{"formula": "4H-SiC", "case": "substitutional cobalt on the carbon site, site 2a at 0 0 0.19", "xc": "HSE06", "(+1/+2) defect level above the top of the valence band [eV]": 0.74, "(+1/+2) defect level below the bottom of the conduction band [eV]": 2.41, "(0/+1) defect level above the top of the valence band [eV]": 2.29, "(0/+1) defect level below the bottom of the conduction band [eV]": 0.85, "(-1/0) defect level above the top of the valence band [eV]": 2.51, "(-1/0) defect level below the bottom of the conduction band [eV]": 0.63}
{"formula": "Na3SbO3", "sg": "I-43m", "case": "antimony-on-sodium antisite defect", "xc": "r2SCAN with HSE06 band edges", "number of singly occupied orbitals in the +2 charge state": 0.00, "number of singly occupied orbitals in the +1 charge state": 1, "number of singly occupied orbitals in the 0 charge state": 0.00, "number of singly occupied orbitals in the -1 charge state": 1, "number of singly occupied orbitals in the -2 charge state": 0.00}
{"formula": "Zn3Ce(101) surface", "sg": "Pnma", "case": "top layer Zn, then Ce", "xc": "r²SCAN", "vertical relaxation of surface zinc (negative towards the centre of the slab) [Å]": -0.12}
{"formula": "Ba3YIr2O9", "sg": "P63/mmc", "case": "neutral O vacancy, site 6h at 0.51 0.02 0.25, O-rich", "xc": "r²SCAN", "unrelaxed defect formation energy [eV]": 3.65, "total magnetic moment change ΔM [μB]": 1}
{"formula": "SnIr2LaP(101) surface", "sg": "P4/nmm", "case": "top layer La, then IrP", "xc": "r²SCAN", "work function [eV]": 3.0}
{"formula": "NiBaS2(110) surface", "sg": "P4/nmm", "case": "top layer a half layer of S, then BaNiS", "xc": "r²SCAN", "E_surf [J/m²]": 0.5}
{"formula": "Li4Ca2MgSi2N6", "sg": "C2/m", "case": "interstitial H", "xc": "HSE06", "(-1/+1) defect level above the top of the valence band [eV]": 2.98, "(-1/+1) defect level below the bottom of the conduction band [eV]": 1.61}
{"formula": "ZnxMg1−xO (x = 0.867)", "sg": "P63mc", "case": "randomly substituted solid solution", "xc": "r²SCAN", "heat of formation [eV atom⁻¹]": -1.8}
{"formula": "cementite-type Pd3Si", "case": "Pd_Si–Si_Pd double antisite, charge: 0", "xc": "r²SCAN", "antisite pair formation energy (nearby sites) [eV]": 2.70}
{"formula": "C4H7ClN2Na2O4S", "sg": "Imma", "case": "nitrogen vacancy", "xc": "r2SCAN+rVV10 with HSE06 band edges", "zero-phonon energy for electron capture at a centre of charge +1 [eV]": 2.64, "lattice reorganization energy λ (e⁻ capture, initial q = +1) [eV]": 1.27, "mean phonon energy of the q → q − 1 electron-capture transition with q = +1 [meV]": 76, "lower bound on the HR factor for electron capture at charge +1": 16.8, "classical nonradiative multiphonon (NMP) barrier for electron capture in charge state +1 [eV]": 0.37, "peak emission energy Eem for electron capture at charge +1 (if radiative) [eV]": 1.37}
{"formula": "KS2O3", "sg": "Cc", "case": "substitutional fluorine on the oxygen site, site 4a at 0.12 0.06 0.44", "xc": "r2SCAN with HSE06 band edges", "emission FWHM at 300 K for hole capture in charge state -1 [eV]": 0.66}
{"formula": "high-temperature clinoenstatite (MgSiO3)", "sg": "C2/c", "case": "Mg on Si's site, in the growth that favours it most", "xc": "r2SCAN with HSE06 band edges", "formation energy in the +2 charge state with the Fermi level at the valence band maximum [eV]": 3.53, "formation energy in the +1 charge state with the Fermi level at the valence band maximum [eV]": 3.24, "formation energy in the -1 charge state with the Fermi level at the valence band maximum [eV]": 6.39, "formation energy in the -2 charge state with the Fermi level at the valence band maximum [eV]": 9.60}
{"formula": "monoclinic HfO2", "sg": "P21/c", "case": "interstitial fluorine next to interstitial hydrogen", "xc": "PBE0", "remark": "F_i–H_i can rearrange into a lower defect; F_i can rearrange into a lower defect", "pairing energy (positive = bound) for F(i)[-1] + H(i)[+1] ⇌ (F(i)–H(i))[0] [eV]": 0.70, "pairing energy (positive = bound) for F(i)[-1] + H(i)[-1] ⇌ (F(i)–H(i))[-2] [eV]": -0.08}
{"formula": "Cd4TeSe3", "sg": "Pmm2", "case": "(010) surface, ending in CdTe over CdSe, from the bulk band edges", "xc": "r2SCAN+rVV10", "ionisation energy [eV]": 5.6}
{"formula": "FeEr3Si3(001) surface", "sg": "C2/m", "case": "top layer Er, then Si and, on the other side, top layer ErSi, then ErSi", "xc": "r²SCAN", "mean specific surface energy [J/m²]": 1.34, "mean tensile surface stress averaged over in-plane directions [N/m]": 1.8}
{"formula": "2H-MoSe2", "sg": "P63/mmc", "case": "molybdenum vacancy", "xc": "HSE06", "remark": "The perfect crystal gains by a distortion that a defect or a carrier set off in another calculation, so it is probably unstable at 0 K, and these numbers are for the undistorted form", "(0/+1) defect level above the top of the valence band [eV]": 0.14, "(0/+1) defect level below the bottom of the conduction band [eV]": 1.33, "(-1/0) defect level above the top of the valence band [eV]": 0.46, "(-1/0) defect level below the bottom of the conduction band [eV]": 1.01, "(-2/-1) defect level above the top of the valence band [eV]": 1.14, "(-2/-1) defect level below the bottom of the conduction band [eV]": 0.34}
{"formula": "β-TeO3", "case": "substitutional nitrogen on the oxygen site", "xc": "r2SCAN with HSE06 band edges", "(+2/+3) defect level above the top of the valence band [eV]": 1.07, "(+2/+3) defect level below the bottom of the conduction band [eV]": 1.86, "(-1/0) defect level above the top of the valence band [eV]": 2.85, "(-1/0) defect level below the bottom of the conduction band [eV]": 0.08}
{"formula": "K2SeBr6", "sg": "P4/mnc", "case": "(100) surface, ending in half a plane of Br over half a plane of Br and K2SeBr2, from the bulk band edges", "xc": "r2SCAN+rVV10", "electron affinity (EA) [eV]": 4.8}
{"formula": "Cu2LuO4(111) surface", "sg": "C2/c", "case": "top layer Cu, then O, from the bulk band edges", "xc": "r²SCAN", "ionisation energy [eV]": 5.0}
{"formula": "rutile CoF2(100) surface", "case": "top layer F, then Co", "xc": "r2SCAN+U", "local magnetic moment of the topmost Co atoms [μB]": 2.58}
{"formula": "Co2(SeO3)F2", "sg": "Pnma", "case": "(001) surface, ending in Se over 2 O (out of O2F2), 2 F (out of O2F2), O and 4 Co, from the bulk band edges", "xc": "r2SCAN+U", "ionisation energy [eV]": 6.8}
{"formula": "NbVW2S8", "sg": "Pmm2", "case": "(010) surface, ending in 2 S over NbW", "xc": "r2SCAN+rVV10", "work function [eV]": 6.1}
{"formula": "CuAu2InO6", "sg": "C2/c", "xc": "r2SCAN+rVV10", "heat of formation [eV atom⁻¹]": -0.7}
{"formula": "NbCrCa2O6", "sg": "P21/c", "xc": "r2SCAN+U", "heat of formation [eV atom⁻¹]": -3.1}